Task: estimate the r2SCAN+rVV10 result for YBi5 in Cmmm.
Answer: field gradient Vzz (Y) 1.79 ×10²¹ V/m² and field gradient's asymmetry (Y) 0.66

Q: What does DFT-r2SCAN give for cubic palladium ditelluride in No. 205?
A: The field gradient Vzz (Pd) is 0.17 ×10²¹ V/m², the field gradient's asymmetry (Pd) is 0.00, the quadrupole coupling size (Pd) is 2.78 MHz, the highest NQR line (Pd) is 0.835 MHz, the field gradient Vzz (Te) is 21.3 ×10²¹ V/m² and the field gradient's asymmetry (Te) is 0.00.

Task: estimate the r2SCAN+rVV10 result for orthorhombic CsZnScS3 in No. 63.
Answer: field gradient Vzz (Cs) 8.75 ×10²¹ V/m², field gradient's asymmetry (Cs) 0.41, quadrupole coupling size (Cs) 0.725 MHz, highest NQR line (Cs) 0.153 MHz, field gradient Vzz (Zn) -3.60 ×10²¹ V/m² and field gradient's asymmetry (Zn) 0.01

Q: What does DFT-r2SCAN give for rhombohedral YAu4GaAl2 in No. 166?
A: The field gradient Vzz (Y) is 1.48 ×10²¹ V/m², the field gradient's asymmetry (Y) is 0.00, the field gradient Vzz (Ga) is 1.49 ×10²¹ V/m², the field gradient's asymmetry (Ga) is 0.00, the quadrupole coupling size (Ga) is 6.15 MHz and the highest NQR line (Ga) is 3.07 MHz.

Q: What does DFT-r2SCAN give for Na2Rh2GeSe6 in C2/m?
A: The field gradient Vzz (Na) is -0.32 ×10²¹ V/m², the field gradient's asymmetry (Na) is 0.22, the quadrupole coupling size (Na) is 0.795 MHz, the highest NQR line (Na) is 0.401 MHz, the field gradient Vzz (Rh) is 2.46 ×10²¹ V/m² and the field gradient's asymmetry (Rh) is 0.38.

Q: What does DFT-r2SCAN give for orthorhombic EuMn2GeN in No. 63?
A: The field gradient Vzz (N) is -1.40 ×10²¹ V/m², the field gradient's asymmetry (N) is 0.02, the quadrupole coupling size (N) is 0.691 MHz and the highest NQR line (N) is 0.522 MHz.

Task: estimate the r2SCAN+rVV10 result for orthorhombic chromium antimony triselenide in No. 62.
Answer: field gradient Vzz (Cr) -1.22 ×10²¹ V/m², field gradient's asymmetry (Cr) 0.85, quadrupole coupling size (Cr) 4.43 MHz, highest NQR line (Cr) 2.47 MHz, field gradient Vzz (Sb) -18.2 ×10²¹ V/m² and field gradient's asymmetry (Sb) 0.14

Q: What does DFT-r2SCAN give for Sc3TiTa3N8 in R-3m?
A: The field gradient Vzz (Sc) is 0.77 ×10²¹ V/m², the field gradient's asymmetry (Sc) is 0.30, the quadrupole coupling size (Sc) is 4.09 MHz, the highest NQR line (Sc) is 0.868 MHz, the field gradient Vzz (Ti) is -1.08 ×10²¹ V/m² and the field gradient's asymmetry (Ti) is 0.00.

Task: estimate the DFT-r2SCAN result for Aurivillius Bi2NbO5F in No. 29.
Answer: field gradient Vzz (Nb) 9.01 ×10²¹ V/m², field gradient's asymmetry (Nb) 0.33, quadrupole coupling size (Nb) 69.7 MHz, highest NQR line (Nb) 11.5 MHz, field gradient Vzz (F) 1.87 ×10²¹ V/m² and field gradient's asymmetry (F) 0.43

Task: estimate the DFT-r2SCAN result for tetragonal Pt7AlSn2 in No. 139.
Answer: field gradient Vzz (Al) -0.66 ×10²¹ V/m², field gradient's asymmetry (Al) 0.00, quadrupole coupling size (Al) 2.34 MHz, highest NQR line (Al) 0.701 MHz, field gradient Vzz (Sn) -8.76 ×10²¹ V/m² and field gradient's asymmetry (Sn) 0.00

Task: estimate the r2SCAN+rVV10 result for monoclinic TlCrHfSe4 in No. 10.
Answer: field gradient Vzz (Tl) -11.1 ×10²¹ V/m², field gradient's asymmetry (Tl) 0.40, field gradient Vzz (Cr) 1.07 ×10²¹ V/m², field gradient's asymmetry (Cr) 0.49, quadrupole coupling size (Cr) 3.89 MHz and highest NQR line (Cr) 2.02 MHz

Task: estimate the DFT-r2SCAN result for tetragonal Mg2Pd8As in No. 123.
Answer: field gradient Vzz (Mg) -0.02 ×10²¹ V/m², field gradient Vzz (As) 1.54 ×10²¹ V/m², field gradient's asymmetry (As) 0.00, quadrupole coupling size (As) 11.6 MHz and highest NQR line (As) 5.78 MHz

Q: What does r2SCAN+rVV10 give for rhombohedral K3Ac3US8 in No. 166?
A: The field gradient Vzz (K) is -1.02 ×10²¹ V/m², the field gradient's asymmetry (K) is 0.52, the quadrupole coupling size (K) is 1.49 MHz, the highest NQR line (K) is 0.777 MHz, the field gradient Vzz (Ac) is 21.0 ×10²¹ V/m² and the field gradient's asymmetry (Ac) is 0.33.

Task: estimate the DFT-r2SCAN result for monoclinic CuAu8Ge2 in No. 12.
Answer: field gradient Vzz (Cu) -4.24 ×10²¹ V/m², field gradient's asymmetry (Cu) 0.41, quadrupole coupling size (Cu) 22.6 MHz, highest NQR line (Cu) 11.6 MHz, field gradient Vzz (Ge) 0.71 ×10²¹ V/m² and field gradient's asymmetry (Ge) 0.24

Q: What does r2SCAN+rVV10 give for monoclinic C14H19NO5S in No. 4?
A: The field gradient Vzz (N) is -10.8 ×10²¹ V/m², the field gradient's asymmetry (N) is 0.36, the quadrupole coupling size (N) is 5.35 MHz, the highest NQR line (N) is 4.49 MHz, the field gradient Vzz (S) is 6.05 ×10²¹ V/m² and the field gradient's asymmetry (S) is 0.56.

Q: What does r2SCAN+U give for tetragonal Ca8Zn3CoSi8O28 in No. 81?
A: The field gradient Vzz (Co) is 1.18 ×10²¹ V/m², the field gradient's asymmetry (Co) is 0.00, the quadrupole coupling size (Co) is 11.9 MHz and the highest NQR line (Co) is 2.56 MHz.